Simulation summary

SnS grown at 550 °C (anion share 1) with K at a doping level of 10^19.6 cm⁻³ / VASP (PBEsol) (remark: in holes, at the solubility limit) / log10 of the doping limit per cm³ 20.06